Simulation summary

Crystal & Space group & Functional & Volume [Å³ per atom] \\
\hline
InGa2AlP3N & Cm & DFT-r2SCAN & 18.8 \\
SrMoWS6 & C2 & DFT-r2SCAN & 23.8 \\